Calculated properties

1. reduced-density amorphous InGaZnO4 (ρ = 4.75 g cm⁻³), O atom (neighbours In at 2.11 Å (which has 5 O), In at 2.14 Å (5 O), In at 2.26 Å (5 O)), defect-free, melt-quenched sample 1, broadened by 1 eV, energy scale aligned to the experimental peak of ZnO: r2SCAN with half a core hole (remark: not checked against measurements; a learned potential made the glass) O K-edge absorption cross section at the 1st of 2 peaks 1.09 Mb, absolute height of the 2nd of 2 peaks in the oxygen K-edge absorption spectrum 0.82 Mb